Compound	Symmetry	Case	Functional	Work function [eV]
ZrCu2Zn(221)	Fm-3m	-	r2SCAN	3.51
NiRhP(110)	P4/nmm	spin-paired calculation	r2SCAN	4.79
Zr4TaAl3(111)	I4/mcm	-	PBEsol	4.01
TlSc4Se3(01-15)	R-3m	-	r2SCAN	3.18
Ta2NiSi2(311)	C2/m	spin-paired calculation	r2SCAN	4.36
Ta6NbW3(010)	P21/m	-	r2SCAN	4.78
rock-salt yttrium monotelluride(100)	Fm-3m	-	r2SCAN+rVV10	3.27
Y12Cu5Bi(100)	Immm	-	r2SCAN	2.99